Simulation summary

Sc4GePTe2 (P2/m) by r²SCAN => Sc-3d N(EF) per eV per Sc atom 0.57, Ge-4s N(EF) per eV per Ge atom 0.002, Ge-4p N(EF) per eV per Ge atom 0.067, P-3p N(EF) per eV per P atom 0.036, Te-5s N(EF) per eV per Te atom 0.002, Te-5p N(EF) per eV per Te atom 0.060